First-principles data

## Ni1 Pd2 in No. 123
r2SCAN results
ρ_calc: 11.04 g/cc
energy above the convex hull of competing phases: 22 meV per atom
cohesive energy: 4.28 eV atom⁻¹
electronic DOS g(EF): 0.98 per eV per atom